V$_{8}$NiPd (Cmmm, orthorhombic) by rev-vdW-DF2 (remark: doubtful: it includes the strain energy of another functional's geometry) -> formation energy from the elements -0.06 eV per atom
TiZr$_{2}$ (P6/mmm, hexagonal) by SevenNet-0 (machine-learned potential) -> formation energy from the elements 0.13 eV per atom
MgZr2C (R3m) by MACE-MPA-0 (machine-learned potential) -> formation energy from the elements -0.50 eV per atom
ordered Mg$_{0.5}$Hg$_{0.5}$S$_{0.25}$Se$_{0.75}$ (P3m1, trigonal) by PBEsol+D3(BJ) (remark: doubtful: it includes the strain energy of another functional's geometry) -> formation energy from the elements -0.67 eV per atom
BaCu3O4 (Cmmm) by optB86b-vdW (remark: doubtful: it includes the strain energy of another functional's geometry) -> formation energy from the elements -1.27 eV per atom
ordered Cd$_{0.25}$Zn$_{0.75}$Te$_{0.75}$Se$_{0.25}$ (Pmm2, orthorhombic) by HSE06 -> formation energy from the elements -0.65 eV per atom
LaPd$_{2}$B$_{2}$C (I4/mmm, tetragonal) by HSE06 (remark: doubtful: it includes the strain energy of another functional's geometry) -> formation energy from the elements -0.61 eV per atom
TiMo2Ni9 (Fmmm) by LDA (remark: doubtful: it includes the strain energy of another functional's geometry) -> formation energy from the elements -0.24 eV per atom
In$_{2}$Ga$_{4}$PBi$_{5}$ (P3m1, trigonal) by r²SCAN -> formation energy from the elements -0.05 eV per atom
AuZn4 (I4/mmm) by MACE-MPA-0 (machine-learned potential) -> formation energy from the elements -0.09 eV per atom
ordered La$_{2}$GaAl$_{2}$Sn$_{0.5}$Ge$_{0.5}$ (Imm2, orthorhombic) by PBEsol -> formation energy from the elements -0.64 eV per atom
LaPd$_{2}$Ga (R$\bar{3}$m, rhombohedral) by PET-OMat-S (machine-learned potential) -> formation energy from the elements -0.84 eV per atom
TiMnCoSn (F$\bar{4}$3m, cubic) by PBEsol -> formation energy from the elements -0.31 eV per atom
RbNa$_{2}$AgSO (Pmn2$_{1}$, orthorhombic) by HSE06 -> formation energy from the elements -0.93 eV per atom
CuZn$_{2}$BS$_{4}$ (I$\bar{4}$, tetragonal) by PBEsol -> formation energy from the elements -0.60 eV per atom
SnCSi (P$\bar{3}$m1, trigonal) by PBEsol -> formation energy from the elements 0.45 eV per atom
ordered Sn$_{0.25}$Ge$_{0.75}$C$_{2}$ (P3m1, trigonal) by HSE06 (remark: doubtful: it includes the strain energy of another functional's geometry) -> formation energy from the elements 1.04 eV per atom
Y$_{2}$C electride (R$\bar{3}$m, rhombohedral) by AM05 (remark: doubtful: it includes the strain energy of another functional's geometry) -> formation energy from the elements -0.29 eV per atom
Mg$_{5}$ScPd$_{3}$Zn$_{3}$ (Imm2, orthorhombic) by r²SCAN -> formation energy from the elements -0.45 eV per atom
Ba2SrSc (P4mm) by HSE06 (remark: doubtful: it includes the strain energy of another functional's geometry) -> formation energy from the elements 0.24 eV per atom
AgSn$_{4}$ (Ccce, orthorhombic) by WC -> formation energy from the elements 0.00 eV per atom
Hf$_{2}$ZrSeS$_{5}$ (Cm, monoclinic) by PBEsol -> formation energy from the elements -1.49 eV per atom
Ni$_{2}$PdIn (P4/mmm, tetragonal) by SevenNet-l3i5 (machine-learned potential) -> formation energy from the elements -0.18 eV per atom
HgZnS2 (P3m1) by PBEsol+D3(BJ) (remark: doubtful: it includes the strain energy of another functional's geometry) -> formation energy from the elements -0.50 eV per atom